{"formula": "chromium iron germanide (CrFe14Ge)", "sg": "Cmmm", "xc": "DFT (r2SCAN)", "ħω_p [eV]": 3.72, "rms electron group velocity at EF [×10⁵ m/s]": 3.19, "interconnect figure of merit ρλ [×10⁻¹⁶ Ω m²]": 14.6, "minimum plasma frequency [eV]": 3.60, "Drude plasma energy (maximum over directions) [eV]": 3.84, "ρλ along the most favorable axis [×10⁻¹⁶ Ω m²]": 13.9}
{"formula": "LaIrSn5", "sg": "P4/mmm", "xc": "DFT (r2SCAN)", "ħω_p [eV]": 3.94, "rms electron group velocity at EF [×10⁵ m/s]": 5.26, "interconnect figure of merit ρλ [×10⁻¹⁶ Ω m²]": 18.4, "minimum plasma frequency [eV]": 3.79, "Drude plasma energy (maximum over directions) [eV]": 4.01, "ρλ along the most favorable axis [×10⁻¹⁶ Ω m²]": 17.3}